Computed values

Formula	Symmetry	Case	Functional	Calculated band gap [eV]
ScNbZr$_2$F$_6$	Amm2	at 3 GPa	DFT-PBEsol	0.00